| Formula | Space group | Theory | Refractive index | Birefringence |
|---|---|---|---|---|
| NaPbP | P63mc | r²SCAN, of the electrons alone, at long wavelengths | 3.210 | 0.585 |